Computed values

PBE run on CaWO4 [I41/a], (001) surface, 8.6 Å film finished: E_vac − E_VBM = 7.63 eV